DFT (PBEsol) gives NaSbSe$_{2}$ (C2/c) a mean distance from the Se site to its 6 nearest neighbours of 2.955 Å.
r2SCAN meta-GGA gives La$_{4}$PTe$_{2}$Se (P2/m) a mean distance from the Se site to its 6 nearest neighbours of 3.060 Å.
r2SCAN meta-GGA predicts that Sc$_{3}$PSe$_{2}$ (C2/c) has a mean distance from the Se site to its 6 nearest neighbours of 2.764 Å.
r2SCAN meta-GGA predicts that In2SnGeSe4 (P2/m) has a mean distance from the Se site to its 6 nearest neighbours of 2.924 Å.